| Formula | Symmetry | Functional | Remark | Result | lab value |
|---|---|---|---|---|---|
| orthorhombic Ca5Sb3F | Pnma, No. 62 | HSE06 | - | calculated Eg (direct) 1.62 eV | - |
| BaBe2Si2O7 | Pmn21 | HSE06 | - | calculated Eg (direct) 7.98 eV | - |
| monoclinic LiCuO2 | C2/m, No. 12 | HSE06 | - | calculated Eg (direct) 2.81 eV | - |
| CaLu2Se4 | R-3m | HSE06+D3 | - | calculated Eg (direct) 2.95 eV; mass per unit volume 6.57 g/cc | CaLu2Se4 (rhombohedral): density = 6.1 g/cm³ (X-ray) |
| triclinic ZnP2H2 | P1, No. 1 | HSE06 | - | calculated Eg (direct) 2.93 eV | - |
| NdCdPO | R-3m | HSE06 | 4f levels left out | calculated Eg (direct) 2.01 eV | - |
| monoclinic gallium monochloride | C2/m, No. 12 | HSE06+D3 | - | calculated Eg (direct) 1.33 eV; mass per unit volume 3.29 g/cc; formation energy ΔEcp relative to the most competing phases 78 meV atom⁻¹ | - |
| Be4TeSe3 | P-43m | HSE06 | - | calculated Eg (direct) 2.81 eV | - |